First-principles data

transition-state theory on rev-vdW-DF2 on r2SCAN+rVV10 geometries predicts that one CO2 molecule in a-SiCN:H with 21 at.% H (modeled as Si₄₆N₃₂C₂₆H₂₈) (remark: not checked against measurements; the glass is a bond-switching model; for the intact gas, which may also react with the glass; may be too low, as a cell with no path isn't counted; uncertain by an order of magnitude or more; a real film may be far more permeable; in some cells the gas reacts beyond the saddle) has a common logarithm of the infinite-dilution permeability in mol m⁻¹ s⁻¹ Pa⁻¹ at T = 25 °C (median of 2 supercells) of -41.1, a common logarithm of the infinite-dilution permeability in mol m⁻¹ s⁻¹ Pa⁻¹ at T = 200 °C (median of 2 supercells) of -31.7 and a common logarithm of the infinite-dilution permeability in mol m⁻¹ s⁻¹ Pa⁻¹ at T = 400 °C (median of 2 supercells) of -26.9.
transition-state theory on r2SCAN+rVV10 gives one Ne atom in amorphous silicon oxycarbide with 9% C and no H (modelled as Si42C10O64) (at one cell's bottleneck, in a ring of 14 Si, 1 C and 13 O atoms, centred 2.97 Å from the nearest atom of the undisturbed glass, closest contact Ne to O 2.97 Å) (remark: not checked against measurements; the glass is a bond-switching model; the top is approximate, as no saddle converged; uncertain by an order of magnitude or more; a real film may be far more permeable) a cell-specific log10 permeability (mol/(m s Pa), dilute gas, T = 25 °C) of -11.4, a cell-specific log10 permeability (mol/(m s Pa), dilute gas, T = 200 °C) of -11.8, a cell-specific log10 permeability (mol/(m s Pa), dilute gas, T = 400 °C) of -12.0 and a cell-specific log10 permeability (mol/(m s Pa), dilute gas, T = 900 °C) of -12.1.
transition-state theory on r2SCAN+rVV10 gives one H2O molecule in porous OSG low-k dielectric (SiCOH) with Si:CH3 = 3:2 (represented by Si₂₇C₁₈O₄₅H₅₄) (diffusion bottleneck in a single cell, its center 2.07 Å from the closest atom of the guest-free glass, closest contact d(H–O) = 1.98 Å) (remark: this method missed its lab check on average over such films; the glass is a bond-switching model; may hold only below about 10^5 Pa; uncertain by an order of magnitude or more; a real film may be far more permeable) a cell-specific log10 permeability (mol/(m s Pa), dilute gas, T = 25 °C) of -11.1.
transition-state theory on r2SCAN+rVV10 gives one Ar atom in ZrO₂ (amorphous) (at one cell's limiting aperture, a ring window of 5 Zr and 5 O atoms, centered 1.74 Å from the closest atom of the undeformed glass, nearest contact Ar–O 2.36 Å) (remark: not checked against measurements; a learned potential made the glass; bonds of the glass change; a lower path may be missing; uncertain by an order of magnitude or more; a real film may be far more permeable) a cell-specific log10 permeability (mol/(m s Pa), dilute gas, T = 25 °C) of -114.2, a cell-specific log10 permeability (mol/(m s Pa), dilute gas, T = 200 °C) of -77.4 and a cell-specific log10 permeability (mol/(m s Pa), dilute gas, T = 400 °C) of -58.7.
transition-state theory on PBE0-D3(BJ) on r2SCAN+rVV10 geometries gives one Ne atom in a-SiO₂ with OH:Si = 1:6 (Si₃₆O₇₅H₆ cell) (remark: not checked against measurements; the glass is a bond-switching model; uncertain by an order of magnitude or more; a real film may be far more permeable; in some cells the top is approximate, as no saddle converged) a common logarithm of the infinite-dilution permeability in mol m⁻¹ s⁻¹ Pa⁻¹ at T = 25 °C (median of 5 supercells) of -21.4, a common logarithm of the infinite-dilution permeability in mol m⁻¹ s⁻¹ Pa⁻¹ at T = 200 °C (median of 5 supercells) of -18.6 and a common logarithm of the infinite-dilution permeability in mol m⁻¹ s⁻¹ Pa⁻¹ at T = 400 °C (median of 5 supercells) of -17.1.
transition-state theory on r2SCAN on r2SCAN+rVV10 geometries gives one N2 molecule in normal-density SiO₂ continuous random network generated by bond switching (remark: the same calculation in r2SCAN+rVV10 missed its lab check on average over such films; the glass is a bond-switching model; uncertain by an order of magnitude or more; this model of silica is too open, and so too permeable; in some cells the top is approximate, as no saddle converged) a common logarithm of the infinite-dilution permeability in mol m⁻¹ s⁻¹ Pa⁻¹ at T = 25 °C (median of 5 supercells) of -33.1, a common logarithm of the infinite-dilution permeability in mol m⁻¹ s⁻¹ Pa⁻¹ at T = 200 °C (median of 5 supercells) of -26.6, a common logarithm of the infinite-dilution permeability in mol m⁻¹ s⁻¹ Pa⁻¹ at T = 400 °C (median of 5 supercells) of -23.2 and a common logarithm of the infinite-dilution permeability in mol m⁻¹ s⁻¹ Pa⁻¹ at T = 900 °C (median of 5 supercells) of -19.6.
transition-state theory on r2SCAN+rVV10 gives one H2O molecule in hydrogenated amorphous silicon-carbon alloy (a-SiC:H) with 42 at.% H (model composition Si₄₀C₄₄H₆₀) (at the limiting constriction of one model cell, a ring with 9 Si and 9 C, centered 1.56 Å from the closest atom of the gas-free glass, tightest contact H–H at 1.46 Å) (remark: not checked against measurements; the glass is a bond-switching model; a lower path may be missing; uncertain by an order of magnitude or more; a real film may be far more permeable) a cell-specific log10 permeability (mol/(m s Pa), dilute gas, T = 200 °C) of -27.7 and a cell-specific log10 permeability (mol/(m s Pa), dilute gas, T = 400 °C) of -24.1.
transition-state theory on r2SCAN+rVV10 gives one N2 molecule in Si₄₀O₄₀N₁₈C₁₀H₁₄ model of amorphous SiOCN with 11 at.% hydrogen (at one cell's bottleneck, in a ring of 10 Si, 2 C, 2 N and 6 O atoms, centred 2.19 Å from the nearest atom of the undisturbed glass, closest contact N to H 2.31 Å) (remark: not checked against measurements; the glass is a bond-switching model; for the intact gas, which may also react with the glass; uncertain by an order of magnitude or more; a real film may be far more permeable) a cell-specific log10 permeability (mol/(m s Pa), dilute gas, T = 25 °C) of -29.5, a cell-specific log10 permeability (mol/(m s Pa), dilute gas, T = 200 °C) of -24.1 and a cell-specific log10 permeability (mol/(m s Pa), dilute gas, T = 400 °C) of -21.3.
transition-state theory on r2SCAN+rVV10 predicts that one HF molecule in hydrogenated amorphous silicon carbonitride (SiCN:H) with 39% H (modelled as Si36N22C28H54) (at one cell's bottleneck, in a ring of 13 Si, 10 C and 3 N atoms, centred 2 Å from the nearest atom of the undisturbed glass, closest contact H to H 1.58 Å) (remark: not checked against measurements; the glass is a bond-switching model; for the intact gas, which may also react with the glass; uncertain by an order of magnitude or more; a real film may be far more permeable) has a cell-specific log10 permeability (mol/(m s Pa), dilute gas, T = 200 °C) of -15.1 and a cell-specific log10 permeability (mol/(m s Pa), dilute gas, T = 400 °C) of -14.9.
transition-state theory on r2SCAN+rVV10 gives one triplet O2 molecule in hydrogenated amorphous carbon (a-C:H, 36 at.% H, C₉₆H₅₄ cell) (one cell's permeation bottleneck, inside a ring of 26 C, center 1.43 Å from the nearest original glass atom position, tightest contact 1.70 Å from O to H) (remark: not checked against measurements; the glass is a bond-switching model; the search can miss sites where the gas takes an electron or reacts; uncertain by an order of magnitude or more; a real film may be far more permeable) a cell-specific log10 permeability (mol/(m s Pa), dilute gas, T = 200 °C) of -33.7 and a cell-specific log10 permeability (mol/(m s Pa), dilute gas, T = 400 °C) of -28.2.
transition-state theory on r2SCAN on r2SCAN+rVV10 geometries gives one H2O molecule in hybrid organosilica glass (SiCOH) with CH₂ substituted for one in four bridging oxygens (simulation cell Si₃₂C₁₆O₄₈H₃₂) (remark: not checked against measurements; the glass is a bond-switching model; may hold only below about 10^4 Pa; uncertain by an order of magnitude or more; a real film may be far more permeable) a common logarithm of the infinite-dilution permeability in mol m⁻¹ s⁻¹ Pa⁻¹ at T = 25 °C (median of 5 supercells) of -19.3.
transition-state theory on PBE0-D3(BJ) on r2SCAN+rVV10 geometries predicts that one H2O molecule in amorphous Al2SiO5 (remark: not checked against measurements; a learned potential made the glass; may hold only below about 10^-7 Pa; for the intact gas, which may also react with the glass; uncertain by an order of magnitude or more; a real film may be far more permeable; in some cells a lower path may be missing, or one of the path's saddles is unconfirmed, so the barrier may be too low) has a common logarithm of the infinite-dilution permeability in mol m⁻¹ s⁻¹ Pa⁻¹ at T = 25 °C (median of 5 supercells) of -32.7.
transition-state theory on r2SCAN+rVV10 predicts that one Cl2 molecule in fluorosilicate glass (SiOF) with 7% F (modelled as Si36F8O68) (at one cell's bottleneck, in a ring of 11 Si and 11 O atoms, centred 1.98 Å from the nearest atom of the undisturbed glass, closest contact Cl to F 2.76 Å) (remark: not checked against measurements; the glass is a bond-switching model; uncertain by an order of magnitude or more; a real film may be far more permeable) has a cell-specific log10 permeability (mol/(m s Pa), dilute gas, T = 200 °C) of -27.8, a cell-specific log10 permeability (mol/(m s Pa), dilute gas, T = 400 °C) of -24.2 and a cell-specific log10 permeability (mol/(m s Pa), dilute gas, T = 900 °C) of -20.4.
transition-state theory on r2SCAN on r2SCAN+rVV10 geometries gives one H2O molecule in B- and P-doped silica glass with B:P:Si = 3:2:14 (simulated as Si₂₈B₆P₄O₇₅) (remark: not checked against measurements; the glass is a bond-switching model; uncertain by an order of magnitude or more; a real film may be far more permeable; in some cells a lower path may be missing) a common logarithm of the infinite-dilution permeability in mol m⁻¹ s⁻¹ Pa⁻¹ at T = 200 °C (median of 5 supercells) of -18.7, a common logarithm of the infinite-dilution permeability in mol m⁻¹ s⁻¹ Pa⁻¹ at T = 400 °C (median of 5 supercells) of -17.8 and a common logarithm of the infinite-dilution permeability in mol m⁻¹ s⁻¹ Pa⁻¹ at T = 900 °C (median of 5 supercells) of -16.7.
transition-state theory on r2SCAN on r2SCAN+rVV10 geometries gives one He atom in Zr₂Al₂O₇ (amorphous) (remark: not checked against measurements; a learned potential made the glass; uncertain by an order of magnitude or more; a real film may be far more permeable) a common logarithm of the infinite-dilution permeability in mol m⁻¹ s⁻¹ Pa⁻¹ at T = 25 °C (median of 5 supercells) of -48.7, a common logarithm of the infinite-dilution permeability in mol m⁻¹ s⁻¹ Pa⁻¹ at T = 200 °C (median of 5 supercells) of -35.7 and a common logarithm of the infinite-dilution permeability in mol m⁻¹ s⁻¹ Pa⁻¹ at T = 400 °C (median of 5 supercells) of -29.2.
transition-state theory on r2SCAN+rVV10 gives one CO molecule in amorphous H₁₂Si₁₀₈ (a-Si:H, 10 at.% H) (one cell's permeation bottleneck, inside a ring of 16 Si, center 1.37 Å from the nearest original glass atom position, tightest contact 1.89 Å from C to H) (remark: not checked against measurements; a learned potential made the glass; for the intact gas, which may also react with the glass; uncertain by an order of magnitude or more; a real film may be far more permeable) a cell-specific log10 permeability (mol/(m s Pa), dilute gas, T = 25 °C) of -41.9, a cell-specific log10 permeability (mol/(m s Pa), dilute gas, T = 200 °C) of -32.1 and a cell-specific log10 permeability (mol/(m s Pa), dilute gas, T = 400 °C) of -27.1.
transition-state theory on r2SCAN+rVV10 predicts that one N2 molecule in Si₂N₂O (amorphous) (in one cell's bottleneck window, ringed by 5 Si, 4 N and 1 O, centered 1.04 Å from the nearest glass atom before guest insertion, minimum guest–host separation 2.19 Å (N–O)) (remark: not checked against measurements; a learned potential made the glass; for the intact gas, which may also react with the glass; uncertain by an order of magnitude or more; a real film may be far more permeable) has a cell-specific log10 permeability (mol/(m s Pa), dilute gas, T = 25 °C) of -126.3, a cell-specific log10 permeability (mol/(m s Pa), dilute gas, T = 200 °C) of -85.4, a cell-specific log10 permeability (mol/(m s Pa), dilute gas, T = 400 °C) of -64.6 and a cell-specific log10 permeability (mol/(m s Pa), dilute gas, T = 900 °C) of -43.5.
transition-state theory on PBE0-D3(BJ) on r2SCAN+rVV10 geometries gives one NH3 molecule in phosphosilicate glass with one P to eight Si (modelled as Si32P4O74) (remark: not checked against measurements; the glass is a bond-switching model; may hold only below about 10^3 Pa; uncertain by an order of magnitude or more; a real film may be far more permeable; in some cells a lower path may be missing) a common logarithm of the infinite-dilution permeability in mol m⁻¹ s⁻¹ Pa⁻¹ at T = 25 °C (median of 5 supercells) of -20.0.
transition-state theory on r2SCAN+rVV10 gives one triplet O2 molecule in amorphous HfSiO4 (at one cell's bottleneck, in a ring of 4 Hf, 2 Si and 6 O atoms, centred 1.99 Å from the nearest atom of the undisturbed glass, closest contact O to O 2.45 Å) (remark: not checked against measurements; a learned potential made the glass; the search can miss sites where the gas takes an electron or reacts; uncertain by an order of magnitude or more; a real film may be far more permeable) a cell-specific log10 permeability (mol/(m s Pa), dilute gas, T = 25 °C) of -31.5, a cell-specific log10 permeability (mol/(m s Pa), dilute gas, T = 200 °C) of -25.5, a cell-specific log10 permeability (mol/(m s Pa), dilute gas, T = 400 °C) of -22.4 and a cell-specific log10 permeability (mol/(m s Pa), dilute gas, T = 900 °C) of -19.2.
transition-state theory on r2SCAN on r2SCAN+rVV10 geometries gives one H2 molecule in amorphous silicon nitride with 20 at.% incorporated H (SiN:H, simulated as Si₄₄N₆₂H₂₆) (remark: not checked against measurements; the glass is a bond-switching model; uncertain by an order of magnitude or more; a real film may be far more permeable) a common logarithm of the infinite-dilution permeability in mol m⁻¹ s⁻¹ Pa⁻¹ at T = 25 °C (median of 5 supercells) of -32.7, a common logarithm of the infinite-dilution permeability in mol m⁻¹ s⁻¹ Pa⁻¹ at T = 200 °C (median of 5 supercells) of -25.6 and a common logarithm of the infinite-dilution permeability in mol m⁻¹ s⁻¹ Pa⁻¹ at T = 400 °C (median of 5 supercells) of -22.0.
transition-state theory on r2SCAN+rVV10 predicts that one CO2 molecule in Si₂₈B₂₄N₅₄C₈H₁₀ model of amorphous SiBCN with 8 at.% hydrogen (bottleneck in one cell, ring of 5 Si + 4 B + 1 C + 8 N, center 1.32 Å from the closest atom of the pristine glass, closest contact d(O–H) = 2.04 Å) (remark: not checked against measurements; the glass is a bond-switching model; may hold only below about 10^3 Pa; for the intact gas, which may also react with the glass; uncertain by an order of magnitude or more; a real film may be far more permeable) has a cell-specific log10 permeability (mol/(m s Pa), dilute gas, T = 25 °C) of -28.8.
transition-state theory on rev-vdW-DF2 on r2SCAN+rVV10 geometries predicts that one H2O molecule in Ga₂O₃ (amorphous) (remark: not checked against measurements; a learned potential made the glass; for the intact gas, which may also react with the glass; may be too low, as a cell with no path isn't counted; uncertain by an order of magnitude or more; a real film may be far more permeable; in some cells the gas reacts beyond the saddle, or one of the path's saddles is unconfirmed, so the barrier may be too low) has a log10 of the permeability in mol/(m s Pa) (dilute gas, 25 °C, median from one cell) of -57.9, a log10 of the permeability in mol/(m s Pa) (dilute gas, 200 °C, median from one cell) of -42.6 and a log10 of the permeability in mol/(m s Pa) (dilute gas, 400 °C, median from one cell) of -34.9.
transition-state theory on r2SCAN+rVV10 gives one HF molecule in amorphous organosilicate dielectric (SiCOH) containing one -CH3 group per silicon atom (simulated as Si₂₂C₂₂O₃₃H₆₆) (at one supercell's bottleneck, with a closest H–H contact of 1.98 Å and its centre 1.59 Å from the nearest atom of the empty host) (remark: not checked against measurements; the glass is a bond-switching model; uncertain by an order of magnitude or more; a real film may be far more permeable) a cell-specific log10 permeability (mol/(m s Pa), dilute gas, T = 200 °C) of -13.7 and a cell-specific log10 permeability (mol/(m s Pa), dilute gas, T = 400 °C) of -13.6.
transition-state theory on PBE0-D3(BJ) on r2SCAN+rVV10 geometries gives one CH4 molecule in amorphous Si4O5N2 (remark: not checked against measurements; a learned potential made the glass; uncertain by an order of magnitude or more; a real film may be far more permeable) a common logarithm of the infinite-dilution permeability in mol m⁻¹ s⁻¹ Pa⁻¹ at T = 25 °C (median of 5 supercells) of -64.6, a common logarithm of the infinite-dilution permeability in mol m⁻¹ s⁻¹ Pa⁻¹ at T = 200 °C (median of 5 supercells) of -46.6, a common logarithm of the infinite-dilution permeability in mol m⁻¹ s⁻¹ Pa⁻¹ at T = 400 °C (median of 5 supercells) of -37.2 and a common logarithm of the infinite-dilution permeability in mol m⁻¹ s⁻¹ Pa⁻¹ at T = 900 °C (median of 5 supercells) of -27.7.
transition-state theory on PBE0-D3(BJ) on r2SCAN+rVV10 geometries predicts that one Ar atom in Al₃O₃N (amorphous) (remark: not checked against measurements; a learned potential made the glass; uncertain by an order of magnitude or more; a real film may be far more permeable; in some cells one of the path's saddles is unconfirmed, so the barrier may be too low, or a lower path may be missing) has a common logarithm of the infinite-dilution permeability in mol m⁻¹ s⁻¹ Pa⁻¹ at T = 25 °C (median of 5 supercells) of -106.3, a common logarithm of the infinite-dilution permeability in mol m⁻¹ s⁻¹ Pa⁻¹ at T = 200 °C (median of 5 supercells) of -72.0 and a common logarithm of the infinite-dilution permeability in mol m⁻¹ s⁻¹ Pa⁻¹ at T = 400 °C (median of 5 supercells) of -54.7.